{"formula": "Ti3WCo2", "sg": "P4/mmm", "xc": "SevenNet-0 (machine-learned potential)", "Voigt–Reuss–Hill shear modulus [GPa]": 14.24, "Young's modulus E in the Hill approximation [GPa]": 41.59, "c11 [GPa]": 225.6, "c12 [GPa]": 150.1, "c13 [GPa]": 159.9, "c33 [GPa]": 199.1}
{"formula": "Cd1 Mg2 S3", "sg": "#43", "case": "(010) surface plane, 18.1 Å film", "xc": "r2SCAN+SOC", "remark": "doubtful: it includes the strain energy of another functional's geometry", "specific surface energy [J/m2]": 0.58}